- Sb4SSe3Te2 (Cm), neutral S on the Sb site (S_Sb) (site 2 of 4), 30-atom supercell, referenced to the pure elements: MACE-MPA-0+D3(BJ) (machine-learned potential) formation energy 1.3 eV
- GaInS3 (Cc): TPSS (remark: doubtful) hole eff. mass (directional harmonic avg.) 0.955 mₑ
- GaSe (Fm-3m): optB88-vdW (remark: doubtful) density of states within about 0.4 eV of the Fermi energy 0.396 states/eV per atom
- Al8In (I4/mmm), (001)-oriented surface, 4.0 Å slab: r²SCAN+SOC (remark: doubtful) density of states within about 0.2 eV of the Fermi energy 0.467 states/eV per atom